First-principles data

We ran HSE on chlorine incorporated on the arsenic sublattice in zinc-blende boron arsenide (charge +2) (remark: from a small supercell, whose images affect the defect strongly; rough, as an atom is too loosely held to be harmonic) and found that its stretching force constant between Cl and B (the nearest B) is -1.4 eV/Å², its stretching force constant between Cl and B (the 2nd nearest B) is -1.4 eV/Å² and its stretching force constant between Cl and B (the 3rd to 4th nearest B) is -2.1 eV/Å².